According to r2SCAN+rVV10, a Pca2_1 HfO₂ (001) slab in vacuum (3 cation layers) (polar axis: c, cell area: 26 Å², adsorbed H₂O: 2 per face, H⁺ moved from positive to negative face: 1) (remark: not checked against measurements) has a fraction of the bulk polar displacement present at the slab centre, along the bulk polar direction of 106 %, a mid-film cation–anion polar displacement (in-plane magnitude) of 0.035 Å and a polar cation shift u⊥ w.r.t. anions (film center, toward the + face) of 0.306 Å.
According to r2SCAN+rVV10, a Pca2_1 Hf₀.₅Zr₀.₅O₂ (100) slab in vacuum (2 cation layers) (c as the polar axis, Hf layers alternating with Zr layers, each surface carrying 2 adsorbed H₂O per 26 Å²) (remark: not checked against measurements) has a fraction of the bulk polar displacement present at the slab centre, along the bulk polar direction of 99 %, a mid-film cation–anion polar displacement (in-plane magnitude) of 0.286 Å and a polar cation shift u⊥ w.r.t. anions (film center, toward the + face) of 0.005 Å.
At the r2SCAN+rVV10 level, a Pca2_1 ZrO₂ (111) slab in vacuum (4 cation layers) (bulk polarization along c, pristine surfaces) (remark: not checked against measurements) shows a fraction of the bulk polar displacement present at the slab centre, along the bulk polar direction of 69 %, a mid-film cation–anion polar displacement (in-plane magnitude) of 0.207 Å and a polar cation shift u⊥ w.r.t. anions (film center, toward the + face) of 0.061 Å.
According to r2SCAN+rVV10, a free-standing (10-10) film of 6 cation layers cut from wurtzite (P63mc) AlN (bare) (remark: not checked against measurements) has a fraction of the bulk polar displacement present at the slab centre, along the bulk polar direction of 100 %, a mid-film cation–anion polar displacement (in-plane magnitude) of 0.590 Å and a magnitude of the relative cation–anion displacement along the surface normal in the middle of the slab of 0.000 Å.